First-principles data

[DFT (r2SCAN)] orthorhombic VCuLiO4: V rms displacement from equilibrium along a, ⟨u_a²⟩^(1/2), at 298 K = 0.060 Å, root mean square displacement (RMSD) of V along the crystallographic b axis at 298 K = 0.071 Å, root-mean-square displacement of vanadium along the c axis at 298 K = 0.077 Å, O rms displacement from equilibrium along a, ⟨u_a²⟩^(1/2), at 298 K = 0.081 Å, root mean square displacement (RMSD) of O along the crystallographic b axis at 298 K = 0.081 Å, root-mean-square displacement of oxygen along the c axis at 298 K = 0.097 Å